Computed values

Ba2MgAs2 [Cmc21], (100) surface, 4.5 Å film
functional: PBEsol
electron affinity: 1.50 eV

Ta$_{4}$WMo$_{3}$ [Pmmm], point defect $\mathrm{V_{Ta}}^{0}$ (next to 4 Mo and 4 W), 32-atom cell, from the pure elements
functional: HSE06
remark: doubtful: it includes the strain energy of another functional's geometry
ΔE$_{f}$: 5.30 eV

La$_{3}$Ag$_{2}$Al$_{4}$ [C2/m]
functional: SevenNet-l3i5 (machine-learned potential)
ΔH$_{f}$: -0.44 eV per atom

ZrSeTe [P63mc], sheet, 1 layer
functional: HSE06+D3(BJ)
remark: doubtful
IP: 5.11 eV

LaCoSb$_{2}$ [P4/nmm], point defect $\mathrm{La_{Co}}^{0}$, 32-atom cell, from the pure elements
functional: PBEsol
ΔE$_{f}$: 1.87 eV

In2SnS [I-42d], Ge substituting for Sn, 1 in 8
functional: WC
remark: doubtful: it includes the strain energy of another functional's geometry
substitution energy: -0.04 eV

(010)-oriented monoclinic wolframite-type CuWO$_{4}$ surface, 11.0 Å film
functional: HSE06
remark: not the ground state
specific surface energy: 0.87 J m-2

(11$\bar{2}$0)-oriented La$_{2}$RhAs$_{2}$ surface [P6$_{3}$/mmc], 8.5 Å film
functional: HSE06
calculated band-gap energy: 0.00 eV

HfIrRhSn [I-4m2], neutral Hf vacancy, 32-atom cell, from the pure elements
functional: r2SCAN
ΔE$_{f}$: 2.64 eV

(001)-oriented PtPd$_{2}$Cu surface [Cmcm], 3.8 Å film
functional: PBEsol
WF: 5.34 eV

(11$\bar{2}$0)-oriented Cd$_{2}$HgO$_{3}$ surface [R$\bar{3}$m], 5.1 Å film
functional: vdW-DF2
remark: doubtful: the gap is so narrow that the bands may be crossed or inverted
calculated smallest direct gap: 0.143 eV

W2S3Te, Se substituting for S (site 2 of 3) in a sheet, 4.17% Se
functional: HISS
calculated largest eigenvalue gap in the neighborhood of the Fermi level: 2.215 eV
calculated HOMO-LUMO gap: 2.215 eV

CdZn$_{7}$O$_{8}$ [P3m1]
functional: r2SCAN
lattice parameter along the a axis: 3.264 angstrom
c lattice constant: 21.32 angstrom

I [C2]
functional: PBE0
calculated largest eigenvalue gap in the neighborhood of the Fermi level: 2.289 eV
calculated HOMO-LUMO gap: 2.289 eV
experiment: I (Cmce): band gap = 1.25 eV (bulk crystalline iodine)

zinc-blende BeSe [F$\bar{4}$3m], point defect $\mathrm{Si_{Be}}$, 1 in 27
functional: MACE-MPA-0 (machine-learned potential)
substitution energy: 2.86 eV

CaPtP [Pmc2$_{1}$], point defect $\mathrm{B_{i}}^{0}$, 24-atom cell, from the pure elements
functional: PBEsol
ΔE$_{f}$: 2.08 eV

Zr$_{2}$Ni$_{4}$AlSb [C2/m]
functional: optPBE-vdW
DOS near E$_{F}$ (about ±0.4 eV): 0.576 states/eV per atom

(100)-oriented Ti$_{5}$ZnGa$_{2}$ surface [I4/mmm], 6.0 Å film
functional: LDA
WF: 3.69 eV

RhClI$_{2}$ [C2/m], 2D form, 1 layer
functional: r²SCAN+D3(BJ)
calculated band-gap energy: 1.48 eV

RbH$_{4}$VO$_{2}$F$_{4}$ [C2/c], point defect $\mathrm{Vac_{H}}^{0}$ (site 1 of 2), 24-atom cell
functional: r2SCAN
average outward relaxation of the first-neighbor shell around the defect: 0.240 angstrom
largest host-atom relaxation distance: 0.361 angstrom

Ge$_{15}$Si [Cm], point defect $\mathrm{Si_{Ge}}^{0}$ (site 14 of 15), 64-atom cell, Ge-rich
functional: SOGGA11
remark: doubtful: it includes the strain energy of another functional's geometry
ΔE$_{f}$: -0.15 eV

BaAg$_{4}$Zn [P$\bar{6}$m2]
functional: r²SCAN+SOC
V/N: 22.2 Å3/atom

ZnInGaSe$_{2}$Te$_{2}$ [C2]
functional: MS0
calculated band-gap energy: 1.25 eV

Li$_{3}$OsO$_{4}$ [C2/m]
functional: N12
remark: not the ground state; doubtful: it includes the strain energy of another functional's geometry
ΔH$_{f}$: -1.51 eV per atom

PtPd$_{2}$Te$_{3}$Se$_{3}$ [R3]
functional: r²SCAN+rVV10
V/N: 22.2 Å3/atom

CdRhF$_{6}$ [R$\bar{3}$], point defect $\mathrm{O_{i}}^{0}$, 32-atom cell, from the pure elements
functional: HSE06
remark: doubtful: it includes the strain energy of another functional's geometry
ΔE$_{f}$: 2.11 eV

(001)-oriented V$_{2}$NiSi$_{2}$ surface [C2/m], 22.8 Å film
functional: r2SCAN
DOS near E$_{F}$ (about ±0.2 eV): 0.620 states/eV per atom

Cu$_{8}$GaSi$_{2}$ [Immm]
functional: MACE-MPA-0 (machine-learned potential)
V/N: 12.8 Å3/atom

CoCu$_{4}$, (0001) surface slab, about 10 Å thick ({111} on the underlying cubic axes), with Fe for the outermost Cu
functional: HSE03
net spin moment: 1.61 Bohr magnetons per atom

(101)-oriented Ni$_{5}$Ga$_{4}$Al surface [P4/mmm], 8.5 Å film
functional: HSE12s
WF: 4.60 eV

ZrCo$_{4}$P$_{2}$ [P4$_{2}$/mnm]
functional: PBEsol
DOS near E$_{F}$ (about ±0.4 eV): 1.070 states/eV per atom
spin polarisation of the electronic states near the Fermi level: -7.81 %
shear modulus (VRH average): 115.7 GPa
Young's modulus (Voigt–Reuss–Hill average): 299.4 GPa
C$_{11}$: 355.9 GPa
C$_{12}$: 195.0 GPa

Rb2NaIrCl6 [P-3m1]
functional: PBEsol
compression modulus: 10 GPa